Simulation summary

Ti6O (P-31m), +2% uniaxial strain along [11-20] | r²SCAN (remark: without LO-TO splitting) | highest Γ-point phonon frequency 504 cm-1